{"compound": "BaAu2H8", "space_group": "I4/mmm, No. 139", "method": "r²SCAN", "cell volume per atom [Å³/atom]": 15}